DFT results

Crystal	Case	Method	Remark	Result
gaseous Ge(OH)(hfac)	name: (hexafluoroacetylacetonato)(hydroxo)germanium	binary-encounter-Bethe (BEB) theory on Hartree-Fock orbitals with an ωB97M-V threshold	not checked against measurements	maximum total electron ionization cross section σ_max 19.1 Å²; electron energy at the ionization cross section maximum 106 eV
gaseous ZnCl(dmae)	name: chloro(2-dimethylaminoethoxo)zinc	binary-encounter-Bethe (BEB) theory on Hartree-Fock orbitals with an ωB97M-V threshold	not checked against measurements	maximum total electron ionization cross section σ_max 18.8 Å²; electron energy at the ionization cross section maximum 83 eV
gaseous YHEt2	name: diethylhydridoyttrium	binary-encounter-Bethe (BEB) theory on Hartree-Fock orbitals with an ωB97M-V threshold	not checked against measurements; Hartree-Fock's electronic state may differ from DFT's	maximum total electron ionization cross section σ_max 17.1 Å²; electron energy at the ionization cross section maximum 68 eV
gaseous HfFCl2	name: dichlorofluorohafnium	binary-encounter-Bethe (BEB) theory on Hartree-Fock orbitals with an ωB97M-V threshold	not checked against measurements; Hartree-Fock's electronic state may differ from DFT's	maximum total electron ionization cross section σ_max 10.7 Å²; electron energy at the ionization cross section maximum 76 eV
gaseous WOCl4(PMe3)	name: tetrachlorooxo(trimethylphosphine)tungsten	binary-encounter-Bethe (BEB) theory on Hartree-Fock orbitals with an ωB97M-V threshold	not checked against measurements; Hartree-Fock's electronic state may differ from DFT's	maximum total electron ionization cross section σ_max 28.3 Å²; electron energy at the ionization cross section maximum 75 eV
gaseous Al(iPr)Cl	name: chloro(isopropyl)aluminium	binary-encounter-Bethe (BEB) theory on Hartree-Fock orbitals with an ωB97M-V threshold	not checked against measurements	maximum total electron ionization cross section σ_max 14.5 Å²; electron energy at the ionization cross section maximum 68 eV
gaseous CoHF	name: fluorohydridocobalt	binary-encounter-Bethe (BEB) theory on Hartree-Fock orbitals with an ωB97M-V threshold	not checked against measurements; Hartree-Fock's electronic state may differ from DFT's	maximum total electron ionization cross section σ_max 4.39 Å²; electron energy at the ionization cross section maximum 103 eV
gaseous SiH2=NH	name: silanimine	binary-encounter-Bethe (BEB) theory on Hartree-Fock orbitals with an ωB97M-V threshold	-	maximum total electron ionization cross section σ_max 6.28 Å²